DFT results

crystal	space group	case	method	remark	result
CdO	Pnma, No. 62	in the HgO lattice	HSE06+D3(BJ)	-	ω_max(Γ) of the simulation cell 573.5 1/cm
AlMo2W	Ama2, No. 40	-	SCAN	doubtful: it includes the strain energy of another functional's geometry	ΔH_f -0.2 eV per atom